Calculated properties

With transition-state theory with Eckart tunneling on ωB97M-V//ωB97X-D3(BJ), we obtain for the gas-phase ligand exchange Cu(hfac)(cod) + BH3 → CuH(cod) + BH2OC(CF3)(CHC(CF3)(O)) (cod: 1,5-cyclooctadiene, hfac: hexafluoroacetylacetonate) (remark: not checked against measurements) a log10 of the rate constant in cm³ molecule⁻¹ s⁻¹ (100 °C, high-pressure limit) of -23.9, a log10 of the rate constant in cm³ molecule⁻¹ s⁻¹ (200 °C, high-pressure limit) of -21.7, a log10 of the rate constant in cm³ molecule⁻¹ s⁻¹ (300 °C, high-pressure limit) of -20.2 and a log10 of the rate constant in cm³ molecule⁻¹ s⁻¹ (400 °C, high-pressure limit) of -19.2.
With LAK on r²SCAN geometries, we obtain for a Ga atom (bonded to 5 O; 2.78 Å from the defect) at interstitial H (charge +1; as a hydroxyl; nearest metals Ga at 2.4 Å, Ga at 2.4 Å, Zn at 2.4 Å, Ga at 2.8 Å and Zn at 3.1 Å) in amorphous oxide with a metal composition of In:Ga:Zn = 1:4:1 (remark: such values missed their lab check; a learned potential made the glass; the sign means little, as η is near 1) a quadrupole coupling C_Q of ⁷¹Ga of -10.6 MHz.
Calculations on layered hexagonal (held flat) GaN with Sr on 4.17% of the cation sites and Si on 4.17% of the cation sites (stress-free, one quasi-random Ga44Sr2Si2N48 cell) with DFT (LDA) (remark: not checked against measurements) yield an energy relative to the wurtzite phase of 475.8 meV per formula unit.
Calculations on an unsupported (110) slab of rutile SnO2 (space group P42/mnm) containing 6 cation layers (2×1 cell, bare) with r²SCAN+rVV10 (remark: not checked against measurements) yield an effective coordination number in cation layer 1 (counted from the surface, mean of both faces) of 5.3, an effective coordination number in cation layer 2 (counted from the surface, mean of both faces) of 6.0 and an effective coordination number in cation layer 3 (counted from the surface, mean of both faces) of 6.0.
With HSE06 ΔSCF, we obtain for an N atom (bonded to 3 Si at 1.67 to 1.79 Å; 3.3 Å from the defect's centre; 4.1 Å into the amorphous Si3N4 from the interface) at a Si dangling bond (backed by three N) with B in place of the Si (charge 0; 6.6 Å into the amorphous Si3N4 from the interface) in a stack of Si3N4 with an overlayer of SiO2 (remark: atoms' shifts narrowly missed their lab check; one small model of the interface) a core-level N 1s binding-energy shift (relative to the same atom without the defect) of -0.03 eV.
With DFT-r2SCAN, we obtain for a Ga atom (bonded to 6 O; 3.94 Å from the defect) at interstitial H (charge -1; as H on metal; nearest metals In at 1.9 Å, In at 1.9 Å, Ga at 2.6 Å, In at 3.2 Å and Ga at 3.3 Å) in amorphous In-Ga oxide (In:Ga = 2:1) (remark: not checked against measurements; a learned potential made the glass; usually not the lowest form at this charge; includes a lasting rearrangement of the glass; without the cell's charged background, about 0.2 eV higher per unit of positive charge; with the core hole its sign may differ) an initial-state Ga 1s binding-energy shift (relative to its element's mean in the defect-free film) of -0.31 eV and an initial-state Ga 1s binding-energy shift (relative to the same atom without the defect) of -0.01 eV.
With binary-encounter-Bethe (BEB) theory on G0W0 levels//ωB97X-D3(BJ), we obtain for gaseous AsH2(OH) (name: hydroxyarsine) (remark: not checked against measurements) a total electron-impact ionization cross section at 100 eV of 6.43 Å², a total electron-impact ionization cross section at 200 eV of 5.05 Å², a total electron-impact ionization cross section at 500 eV of 2.94 Å² and a total electron-impact ionization cross section at 1000 eV of 1.78 Å².
With r²SCAN on HSE06 geometries, we obtain for the Ga_Zr-Va_O complex in m-zirconia (charge +2, spin 1/2, on the O site with 3 Zr at a mean 2.09 Å, about C1 symmetry, nucleus: Zr with 6 O at 2.02 to 2.20 Å, 2.18 Å from the atom with the most spin) (remark: the isotropic part lacks core polarization; in a test radical the isotropic part was over 25% off the all-electron value) an axial ⁹¹Zr hyperfine coupling b (A∥ = a + 2b) of 0.57 MHz.
With DFT-HSE06, we obtain for the C_Si-H_i complex in low quartz (silica) (net spin 1 μB at charge 0 and 0 μB at charge -1, in a metastable form at charge -1) (remark: it has rearranged away from the named sites; one charge is never the lowest (negative U); such values missed their lab check) a relaxation energy (charge 0, from the geometry of charge -1) of 2.07 eV, a Huang Rhys factor (charge 0, from the geometry of charge -1) of 35, an effective phonon energy (charge 0, along the 0/-1 configuration coordinate) of 53 meV, a relaxation energy (charge -1, from the geometry of charge 0) of 2.01 eV, a Huang Rhys factor (charge -1, from the geometry of charge 0) of 31 and an effective phonon energy (charge -1, along the 0/-1 configuration coordinate) of 59 meV.
With BEEF-vdW on rev-vdW-DF2 geometries, we obtain for an ordered monolayer of the amine C4H11N (R-NH2 → RNH2*, R = butyl) on bare Cu(110) (5.58 molecules per nm², 1 per cell) (remark: this kind of calculation missed its lab check; such changes were mostly too negative; a thicker slab binds a little more weakly) a change in work function on coating of -2.65 eV.
With r²SCAN ΔSCF on r²SCAN+rVV10 geometries, we obtain for a Cl atom (in Cl2HSi; bonded to Si; Cl-Si 2.07 Å) of reacted SiHCl3 (split into Cl2HSi (on O) and Cl (on Zn)) on fluorinated ZnO(10-10) surface of wurtzite, 11.9 F per nm² (coverage 0.75 per nm²) (remark: its lab check passed, but had no case like this; the surface is metastable, as it has a lower form; other products may be lower) a core-level Cl 2p3/2 binding energy (from the vacuum level of the adsorbate-free surface, calibrated to one measured line) of 206.98 eV.
Calculations on polar orthorhombic ZrO2 (space group 29) with cation-site Ga at 6.25% and compensating O vacancies on 1.56% of the O sublattice ((111) film at 0% biaxial strain, one quasi-random Zr30Ga2O63 cell, lowest unconstrained path found for polarization reversal in 32 formula units) with DFT-r2SCAN (remark: not checked against measurements) yield a switching barrier of 21.3 meV per formula unit.
With PBEsol on HSE06 geometries, we obtain for interstitial H (charge +1; 5.1 Å into the amorphous ZrO2 from the interface; nearest its centre are H at 0.0 Å, O at 1.0 Å and O at 2.0 Å) in a stack of amorphous ZrO2 on amorphous Al2O3 (remark: atoms' shifts narrowly missed their lab check; one small model of the interface; includes a wider rearrangement of the stack) an initial-state O 1s binding-energy shift caused by the defect (one atom 1.0 Å from the defect's centre) of 0.75 eV, an initial-state O 1s binding-energy shift caused by the defect (one atom 2.0 Å from the defect's centre) of 0.10 eV, an initial-state O 1s binding-energy shift caused by the defect (one atom 2.2 Å from the defect's centre) of 0.08 eV, an initial-state Zr 3d binding-energy shift caused by the defect (one atom 2.5 Å from the defect's centre) of 0.20 eV, an initial-state Zr 3d binding-energy shift caused by the defect (one atom 2.6 Å from the defect's centre) of 0.20 eV and an initial-state O 1s binding-energy shift caused by the defect (one atom 2.7 Å from the defect's centre) of 0.15 eV.
With PW6B95-D3(BJ)//ωB97X-D3(BJ), we obtain for the product complex of the gas-phase protolysis Rh(CH2CHCHCH2)Cp + CH3OH → Rh(CH2CHCHCH2)(CH3O) + CpH (singlet) (remark: not checked against measurements) an enthalpy at 298 K relative to the separated reactants of 100.8 kJ/mol.
With DFT-r2SCAN, we obtain for the C_As-Va_As complex in zinc-blende aluminum arsenide (space group F-43m, #216) (charge 0, Cs symmetry, local vibrational mode: the 2nd highest of 11 found about its light atoms) (remark: the defect has a further local mode, which wasn't calculated) a harmonic wavenumber of 606 cm-1, a harmonic wavenumber (64-site cell, one k-point) of 608 cm-1 and a harmonic wavenumber (¹³C in place of ¹²C at the defect's C) of 586 cm-1.
Calculations on a C atom (in C5H16NSi, which has no bond to the surface; bonded to 3 H and N; one of 2 alike) of reacted SiMe3(NMe2) (turned into C5H16NSi (with H from the slab, with no bond to the surface)) on GaN(0001) with 75% OH and 25% H2O on the top-layer Ga sites (coverage 0.95 per nm²) with r²SCAN+rVV10 (remark: the slab has an unscreened polarization field; the surface is metastable, as it has a lower form; other products may be lower) yield a bond length C-H of 1.09 Å, a bond length C-N of 1.49 Å and a height above the adsorbate-free surface's top heavy atom of 2.6 Å.